Calculations on zinc oxide (ZnO) (#216) (under +1.12% shear between [110] and [001]) with DFT-PBEsol yield a median optical transition energy of 4.826 eV, an energy difference ΔE with respect to the unstrained lattice of 0.312 meV/atom and a tangential stress of 0.716 GPa. Calculations on GaLuCl<sub>6</sub> (#5) with rev-vdW-DF2 yield a median optical transition energy of 8.535 eV. With DFT-PBEsol, we obtain for Cd<sub>6</sub>Sn<sub>2</sub>S<sub>7</sub>Se (#156) a median optical transition energy of 4.400 eV. With DFT (r2SCAN), we obtain for InNbO4 (P2/c) (+1.5% uniaxial strain along [010], other dimensions held) a median optical transition energy of 7.364 eV, an energy difference ΔE with respect to the unstrained lattice of 1.849 meV/atom and a longitudinal stress in uniaxial tension (+) or compression (−) of 3.646 GPa. With AM05, we obtain for Zr<sub>2</sub>N<sub>2</sub>Te (#71) (under biaxial strain of +3% in the (001) plane, other dimensions fixed) a median optical transition energy of 3.432 eV. Calculations on Na4AlGaF10 (C2/m) (+5.4% shear strain between [100] and [010]) with DFT-PBEsol yield a median optical transition energy of 14.45 eV, an energy difference ΔE with respect to the unstrained lattice of 2.011 meV/atom and a tangential stress of 0.829 GPa. Calculations on cadmium selenide (CdSe) (#217) (at the lattice parameters of HgSe) with DFT (r2SCAN) yield a median optical transition energy of 4.980 eV. With DFT-PBEsol, we obtain for Bi2GeO5 (Cmc21) a median optical transition energy of 6.505 eV. Calculations on HfSrSb<sub>2</sub>O<sub>8</sub> (#147) (at the lattice parameters of SrHfP<sub>2</sub>O<sub>8</sub>) with DFT (r2SCAN) yield a median optical transition energy of 8.678 eV. With DFT (r2SCAN), we obtain for LiNbO3-type zinc metagermanate ((11-20) plane strained biaxially by -1.6%) a median optical transition energy of 10.64 eV, an energy difference ΔE with respect to the unstrained lattice of 6.784 meV/atom and a mean in-plane stress σ<sub>∥</sub> (positive = tensile) of -6.936 GPa. Calculations on MgAsP (#21) (under +1.5% shear between [001] and [010]) with AK13 yield a median optical transition energy of 5.083 eV. With mBJ, we obtain for Ga<sub>6</sub>Sr<sub>4</sub>O<sub>12</sub>S (#217) a median optical transition energy of 11.63 eV. Calculations on NaYSSe (R3m) (+3% shear strain between [0001] and [1-100]) with DFT-PBEsol yield a median optical transition energy of 5.557 eV, an energy difference ΔE with respect to the unstrained lattice of 1.719 meV/atom and a tangential stress of 0.795 GPa. With hybrid DFT (HSE06), we obtain for lead zirconate (PbZrO<sub>3</sub>) (#161) a median optical transition energy of 7.446 eV. Calculations on W<sub>2</sub>SrSe<sub>6</sub> (#12) with r²SCAN-L yield a median optical transition energy of 2.158 eV. Calculations on Ga2Al2NAs3 (P-4m2) (+1.5% biaxial strain in the (001) plane) with DFT (r2SCAN) yield a median optical transition energy of 4.806 eV, an energy difference ΔE with respect to the unstrained lattice of 3.820 meV/atom and a mean in-plane stress σ<sub>∥</sub> (positive = tensile) of 2.052 GPa. With Hartree-Fock, we obtain for SnGe<sub>2</sub>Br<sub>6</sub> (#12) a median optical transition energy of 11.50 eV. Calculations on SiSSe (P21/c) (-2% uniaxial strain along [001]) with rev-vdW-DF2 yield a median optical transition energy of 5.927 eV, an energy difference ΔE with respect to the unstrained lattice of 1.481 meV/atom and a longitudinal stress in uniaxial tension (+) or compression (−) of -0.872 GPa. Calculations on BTe (#42) with DFT (r2SCAN) yield a median optical transition energy of 5.088 eV. With HLE17, we obtain for YbCsF<sub>3</sub> (#221) (remark: 4f levels left out) a median optical transition energy of 15.40 eV. With rSCAN, we obtain for Li<sub>6</sub>PO<sub>5</sub>Cl (#216) a median optical transition energy of 11.64 eV. Calculations on TiCs<sub>2</sub>F<sub>2</sub>Br<sub>4</sub> (#12) with DFT (r2SCAN) yield a median optical transition energy of 8.254 eV. Calculations on ZnHg<sub>2</sub>SeTe<sub>2</sub> (#156) (under 6 GPa) with TASK yield a median optical transition energy of 4.308 eV. With HSE06+BSE, we obtain for GaNaTe2 (P-4m2) ((001) in-plane biaxial strain of -0.5%) a median optical transition energy of 4.075 eV. Calculations on CdNaF<sub>3</sub> (#221) with r²SCAN+rVV10 yield a median optical transition energy of 12.08 eV. With TASK, we obtain for 4H-SnS2 (P63mc) (at 2 GPa) a median optical transition energy of 6.769 eV. Calculations on chalcopyrite silver aluminum selenide (#122) (-1% [001] uniaxial strain) with DFT-PBEsol yield a median optical transition energy of 4.921 eV, an energy difference ΔE with respect to the unstrained lattice of 0.229 meV/atom and a longitudinal stress in uniaxial tension (+) or compression (−) of -0.289 GPa. With DFT (r2SCAN), we obtain for MgGeSe3 (Pnma) a median optical transition energy of 1.518 eV. Calculations on HP-clinoenstatite magnesium metasilicate ((100) plane strained biaxially by -1%) with DFT-PBEsol yield a median optical transition energy of 12.31 eV, an energy difference ΔE with respect to the unstrained lattice of 1.855 meV/atom and a mean in-plane stress σ<sub>∥</sub> (positive = tensile) of -2.637 GPa. Calculations on AlIn<sub>2</sub>BP<sub>4</sub> (#38) with DFT (r2SCAN) yield a median optical transition energy of 4.574 eV. Calculations on Be2Zn2STe3 (Pmm2) (at 2 GPa) with TASK yield a median optical transition energy of 6.522 eV. With DFT-PBEsol, we obtain for fergusonite lutetium niobate (#15) a median optical transition energy of 8.116 eV.